An oxygen vacancy defect paired with hydrogen at an interstitial site in ordered Hf0.5Zr0.5O2 (Pc) (on the O site with 1 Hf + 2 Zr neighbours at a mean 2.11 Å, net spin 0 μB at charge -1 and 1 μB at charge -2, in a metastable form at charge -1) was studied in DD-r²SCAN (remark: a lower electronic state was found; such values missed their lab check), where its E_abs for electron photoemission to the conduction band from q = -2 (vertical) equals 1.94 eV.
CH2CHNCH2 on Al-terminated NiAl(100) was studied in rev-vdW-DF2, where its vibrational zero-point energy change accompanying adsorption equals 0.06 eV, its net Bader charge of the adsorbate equals -1.62 e, its adsorption-induced work function change at a coverage of one adsorbate per 1.0 nm² equals -0.35 eV and its top harmonic vibrational frequency of the adsorbed species equals 3045 cm-1.
A calcium-on-aluminum substitution paired with a germanium-on-aluminum substitution in sapphire (Al2O3) (charge -1, spin 1/2, about C3 symmetry, nucleus: O with 2 Al at 1.82 to 1.84 Å, 1 Ge at 2.02 Å and 1 Ca at 2.29 Å, 2.02 Å from the atom with the most spin, mean of 3 alike) was studied in HSE06 (remark: this charge is never the stable one), where its ¹⁷O A_iso equals -62.3 MHz, its anisotropic part b of the ¹⁷O hyperfine interaction (A∥ = a_iso + 2b) equals -10.5 MHz, its ¹⁷O quadrupolar coupling constant CQ equals 3.97 MHz, its asymmetry parameter of the electric-field-gradient (EFG) tensor equals 0.56, its atomic spin population (Voronoi partitioning) equals 0.062 electrons and its local s-channel spin population (PAW-sphere projection) equals 0.007 electrons.
Within PBE0-D3(BJ)/SMD//B3LYP-D4 with no outer waters and a literature proton hydration energy, the proton dissociation step [Ga(C3H4N2)2(H2O)4]^3+ <=> [Ga(C3H4N2)2(OH)(H2O)3]^2+ + H^+ in water (ligand, in any protonation state: pyrazole) (remark: the same calculation in ωB97M-V/SMD missed its lab check; the method's mean absolute error on like measurements is 4.1 log units) is found to have an ionisation constant pKa at 25 °C of -0.9.
The reaction InMe3 → InMe2* + Me* (dissociative adsorption) on bare Cu2O(111) (1.24 nm² cell) was studied in r²SCAN+rVV10 (remark: the reference surface relaxed to a lower form; the surface rearranged as it relaxed), where its new In-O bond length in the product equals 2.17 Å and its new C-Cu bond length in the product equals 1.90 Å.
Within r²SCAN+rVV10, a Zr atom (in Br3Zr; bonded to 3 Br, and to 3 O of the surface) of the adsorbed product of the step O-H* + ZrBr4 → O-ZrBr3* + HBr on hydroxylated monoclinic ZrO2(-111) surface (4.5 bridging OH/nm²) (coverage 0.75 per nm²) (remark: the product may have lower forms) is found to have a minimum bond distance r_min(Zr–Br) of 2.57 Å, a length of the longest zirconium–bromine bond of 2.86 Å, a minimum Zr–O bond distance to the substrate of 2.00 Å, a length of the longest bond from zirconium to surface oxygen of 2.12 Å and a height h above the top non-H atom of the adsorbate-free slab of 0.8 Å.
Within r²SCAN, As substituting for Si at the metastable form of the coincidence interface of tetragonal MoSi2(110) with O-terminated α-quartz SiO2(0001) (most stable site, one solute atom per 1.59 nm², matched at 9:7 surface cells, rotated by 19°, SiO2 strained by 4.4% and 4%) (remark: an idealized interface, with no sites tried inside the SiO2; the partner has distorted; the clean interface may be only metastable; may not be fully relaxed; the host has moments that may be an artifact) is found to have a shortest As–Mo interatomic distance involving the solute of 2.52 Å, a shortest As–Si interatomic distance involving the solute of 2.68 Å, a shortest As–O interatomic distance involving the solute of 3.18 Å, a net atomic charge of the As solute (Bader) of -0.61 e and a V_Vor(As solute) of 20.1 Å³.
Within r²SCAN, Si on Ge's site next to Si on Ge's site in alpha-quartz GeO2 (P3121) (charge 0, C1 symmetry, local vibrational mode: the 15th highest of 16, in a phonon gap) is found to have a mode kinetic energy fraction on O at 1.63 Å from the defect Si atom (3rd highest value among 3 such neighbors) of 0.06, a mode kinetic energy fraction on O at 1.62 Å from the defect Si atom (3rd highest value among 3 such neighbors) of 0.04, a squared amplitude of the normalised mass-weighted eigenvector on a nearby Ge atom (highest value among 3 such atoms) of 0.03, a modal KE fraction (nearby Ge, 2nd highest value of 3) of 0.02 and a normalised kinetic energy distribution (KED) weight of the Ge atom contributing 3rd most to the mode out of 3 nearby of 0.02.
An O atom (neighbours Ga at 1.82 Å (which has 4 O), Ga at 1.85 Å (4 O), Zn at 2.22 Å (5 O)) in amorphous In-Ga-Zn oxide (In:Ga:Zn = 1:4:1) (defect-free, quenched sample 5) was studied in HSE06 ΔSCF on r²SCAN geometries (remark: not checked against measurements; a learned potential made the glass), where its O 1s binding energy relative to the average for oxygen in the defect-free film equals 0.36 eV.
the CrO2Cl2 + SiH3N(CH3)2 → CrO2(N(CH3)2)Cl + SiH3Cl metathesis in the gas phase was studied in transition-state theory with Eckart tunneling on r²SCAN-D4//ωB97X-D3(BJ) (remark: not checked against measurements), where its log₁₀ of the rate coefficient in cm³ molecule⁻¹ s⁻¹ at 100 °C in the high-pressure limit equals -20.5, its log₁₀ of the rate coefficient in cm³ molecule⁻¹ s⁻¹ at 200 °C in the high-pressure limit equals -19.6, its log₁₀ of the rate coefficient in cm³ molecule⁻¹ s⁻¹ at 300 °C in the high-pressure limit equals -19.0 and its log₁₀ of the rate coefficient in cm³ molecule⁻¹ s⁻¹ at 400 °C in the high-pressure limit equals -18.5.
Within HISS + one-dimensional multiphonon theory with HSE06 coupling, Al on Ge's site next to N on Ge's site in diamond-cubic Ge (Fd-3m) (net spin 0 μB at charge 0 and 1 μB at charge -1) (remark: one charge is never the lowest (negative U); the carrier changes its orbital on the way; from an extrapolated curve; near or past the s-wave limit, so it only shows fast capture; such values missed their lab check badly, and real capture can be far faster) is found to have a direct nonradiative multiphonon electron capture cross section at T = 300 K, initial charge state 0 of 1.5e-13 cm².
Within PW6B95-D3(BJ)//ωB97X-D3(BJ), the gas-phase ligand transfer Mo(allyl)Cp(CO)2 + TiCl4 → MoCpCl(CO)2 + Ti(CH2CHCH2)Cl3 (remark: not checked against measurements) is found to have a 298 K reaction enthalpy of 141.8 kJ/mol.
A Ga atom (bonded to 5 O at 1.87 to 2.16 Å) in In-Ga-O in the amorphous phase (In:Ga at. ratio 1:1) (defect-free, quenched sample 8) was studied in r²SCAN (remark: such values missed their lab check; a learned potential made the glass), where its nuclear quadrupole coupling constant C_Q of ⁷¹Ga equals -17.2 MHz and its EFG tensor asymmetry equals 0.44.
Si3H8* → SiH3SiH2SiH2* + H* on I-precovered, Si-terminated Mo3Si(110) (5.9 I/nm²) (1.35 nm² cell) was studied in optB88-vdW//rev-vdW-DF2 (remark: not checked against measurements; it may split as it lands), where its reaction energy for separately adsorbed reactants and products equals 0.56 eV.
One HF molecule in amorphous As2Se3 (at one cell's bottleneck, centred 1.81 Å from the nearest atom of the undisturbed glass, closest contact H to Se 2.14 Å, at the transition state) was studied in r²SCAN+rVV10 (remark: a learned potential made the glass; a lower path may be missing), where its net AIM charge on the molecule equals -0.10 e, its intramolecular bond distance equals 0.961 Å, its Δr_max of the host atoms equals 3.40 Å, its ΔE_strain of the amorphous host equals 0.48 eV and its strain energy still stored in the matrix after removal of the gas species equals 0.10 eV.
Within HSE06 on r²SCAN+rVV10 geometries, polar orthorhombic (Pca21) ZrO2 with Ba on 3.12% of the cation sites and Ta on 6.25% of the cation sites (stress-free, one quasi-random Zr29Ta2BaO64 cell, uniform polarization reversal through the tetragonal structure) (remark: not checked against measurements) is found to have a ferroelectric switching barrier of 41.6 meV per formula unit.
An In atom (bonded to 4 O and 1 H; to 5 O without the defect; 1.89 Å from the defect) at an O vacancy holding two H (charge +2; as one H on metal and a hydroxyl; the missing O was bonded to 3 In and 1 Zn; nearest metals Zn at 1.9 Å, In at 2.1 Å, In at 2.2 Å, Ga at 3.7 Å and In at 3.8 Å) in amorphous In-Ga-Zn oxide (In:Ga:Zn = 2:1:2) was studied in r²SCAN (remark: such values missed their lab check, which had only other elements; a learned potential made the glass), where its ¹¹⁵In NQCC (C_Q) equals -111 MHz and its EFG tensor asymmetry equals 0.52.
Within HSE06, a cadmium-on-titanium substitution in rhombohedral BaO3Ti (with the pure elements as reservoirs) (remark: a hybrid suits this metal reservoir poorly; not checked against measurements) is found to have a defect formation energy at mid-gap of 7.38 eV, a favoured charge state with the Fermi energy at the middle of the band gap of -2 e, a defect formation energy at the valence band maximum (q = 0) of 9.68 eV and a defect formation energy at the valence band maximum (q = -2) of 11.54 eV.
Ti(N(CH3)2)2Cl2 adsorbed on Si-terminated C54-TiSi2(111) precovered with 17.6 Ti per nm² (1.36 nm² cell) was studied in rev-vdW-DF2 (remark: the program warned about an electronic state; an adsorbed state may be short-lived; it may split as it lands), where its Δφ on adsorption equals -0.36 eV and its top harmonic vibrational frequency of the adsorbed species equals 3043 cm-1.
gaseous BMe2(SiCl3) (name: dimethyl(trichlorosilyl)borane) was studied in G0W0@ωB97X-D3(BJ)//ωB97X-D3(BJ) (remark: not checked against measurements), where its BE of occupied level 13 (levels counted from the highest, degeneracies grouped) equals 22.6 eV, its BE of occupied level 14 (levels counted from the highest, degeneracies grouped) equals 23.5 eV, its BE of occupied level 15 (levels counted from the highest, degeneracies grouped) equals 25.2 eV and its BE of occupied level 16 (levels counted from the highest, degeneracies grouped) equals 26.2 eV.
The band of the Hf-O stretch of OH bonded to Hf and In (mixed with the symmetric In-C stretch of CH3 bonded to In; In-O stretch of OH bonded to Hf and In; one mode per cell) at the reacting site after the step O-H* + InMe3 → O-InMe2* + CH4 on hydroxylated m-HfO2(-111) surface (OH coverage: 2.3 nm⁻² terminal, 2.3 nm⁻² bridging) (1.3 nm² cell) was studied in r²SCAN+rVV10 (remark: the product may have lower forms), where its ⟨d⟩ of the stretching bonds equals 2.115 Å.
A vanadium-on-nickel substitution in Ni3Si (Pm-3m) was studied in optB86b-vdW on r²SCAN geometries (remark: not checked against measurements), where its heat of solution of vanadium (references: bulk V and bulk Ni) equals 0.60 eV.
Within rev-vdW-DF2//r²SCAN+rVV10, the reaction Ti(NMe2)3* → Ti(NMe2)2* + NMe2* (further dissociation; following Ti(NMe2)4 → Ti(NMe2)3* + NMe2*; the grafted Ti is bonded to three Ta of the surface) on clean (110) surface of Ta (1.23 nm² cell) (remark: not checked against measurements; the starting surface has a lower form) is found to have a ΔE_rxn, product at the best site found of 0.06 eV.
Gallium at a substitutional site paired with sulfur at a substitutional site in diamond cubic Si (charge 0, spin 1/2, about C3v symmetry, nucleus: Si with 4 Si at 2.36 to 2.37 Å, 5.88 Å from the atom with the most spin, mean of 6 alike) was studied in PBEsol on HSE06 geometries (remark: probably depends on the cell's size; the isotropic part lacks core polarization), where its Fermi-contact hyperfine coupling a for silicon-29 equals -19.5 MHz and its ²⁹Si dipolar hyperfine coupling T (A∥ = a_iso + 2T) equals -0.43 MHz.
Pd(NH2)(acac)(g) → Pd(NH2)(g) + acac(g) (acac: acetylacetonato) was studied in B2GP-PLYP-D3(BJ)//ωB97X-D3(BJ) (remark: not checked against measurements), where its D_0 equals 3.10 eV.
The band of the C-H stretch of CH bonded to two C (5 modes per cell) at the reacting site after the step N-H* + SiPh(OMe)3 → N-SiPh(OMe)2* + MeOH on β-Si3N4(0001) with 6.0 NH2 and 6.0 NH per nm² (1.5 nm² cell) was studied in PBEsol (remark: the product may have lower forms), where its ⟨d⟩ of the stretching bonds equals 1.097 Å.
the wet-etch step in which aqueous HF2⁻ breaks the Ge-O bond of the GeO2 cluster model Ge(OH)3-OGe(OH)3 (1 further explicit water, etchant at 1 mol/L, associative path) was studied in LC-ωPBE-D3(BJ)/SMD//B3LYP-D4 (remark: this method missed its lab check; with so few waters the barrier may be far off), where its ΔG‡ at 25 °C (maximum rise in G from the reactants or any prior minimum) equals 27.6 kJ/mol and its log10 of the Eyring rate constant per bond (s⁻¹) at 25 °C and 1 M etchant equals 7.9.
The metal atom (of those within 4 Å) whose 1s level changes most at interstitial H (charge +1) in Ga2O3 with an amorphous structure was studied in r²SCAN (remark: such values missed their lab check; a learned potential made the glass; some sites include a lasting rearrangement of the glass), where its mean ⁷¹Ga quadrupolar coupling strength C_Q (magnitude) over 3 sites bonded to 6 O equals 10.5 MHz.
An O atom (bonded to 3 Zn at 1.90 to 1.96 Å) in In-Zn-O in the amorphous phase (In:Zn at. ratio 1:3) (defect-free, quenched sample 6) was studied in HSE06 on r²SCAN geometries (remark: such values missed their lab check; a learned potential made the glass), where its ¹⁷O quadrupole coupling constant (C_Q) equals -1.96 MHz.
N2O adsorbed on Ru(0001) precovered with 2.9 tmm per nm² (1.02 nm² cell, tmm: trimethylenemethane) was studied in r²SCAN+rVV10//rev-vdW-DF2 (remark: the same calculation in rev-vdW-DF2 missed its lab check on clean surfaces), where its surface binding energy of the adsorbate, Eb (negative if bound) equals -1.31 eV.
A Zn atom (bonded to 4 O; 2.75 Å from the defect) at interstitial H (charge -1; as a hydroxyl; nearest metals Ga at 2.4 Å, Ga at 2.7 Å, Ga at 2.7 Å, Zn at 2.7 Å and Zn at 2.7 Å) in amorphous In-Ga-Zn oxide (In:Ga:Zn = 1:3:2) was studied in r²SCAN (remark: not checked against measurements; a learned potential made the glass; metals trap two of the electrons, and in HSE06 such forms are almost never as stable as charge +1; includes a lasting rearrangement of the glass; without the cell's charged background, about 0.2 eV higher per unit of positive charge; with the core hole its sign may differ), where its Zn 1s BE shift (initial state only) vs. mean Zn BE of the defect-free film equals -0.39 eV and its Zn 1s binding energy shift without final-state effects, relative to the same atom in the absence of the defect equals 0.03 eV.
Fe(C4H5NO4)(H2O)3⁺ (aq) (distorted octahedral, sextet, ligand bound by 1 amine N and 2 carboxyl O; ligand, in any protonation state: iminodiacetate) was studied in B3LYP-D4/C-PCM with no outer waters, where its Fe–O(carboxyl) distance equals 1.956 Å, its distance from the Fe center to the coordinated amine nitrogen equals 2.175 Å, its shortest iron–water bond length equals 2.080 Å and its longest Fe–water bond distance equals 2.094 Å.